Formula, Symmetry, Case, Theory, Result
Li₄BaZn, Pmmm, (010) surface, RPBE, adsorption energy of N by RPBE -1.11 eV
LiTi₃S₆, P-3m1, -, r2SCAN+rVV10, density 3.20 g/cm³; energy above competing phases 18 meV/atom; cohesive energy 5.06 eV/atom; states at Fermi level 0.36 per eV per atom
Mg₂CdS₃, P3m1, (20-21) surface, r²SCAN, surface energy 0.62 J/m2
Ge₂₀Sb₃I₄, Pm-3n, -, r2SCAN+rVV10, net magnetic moment 0.00 μB/atom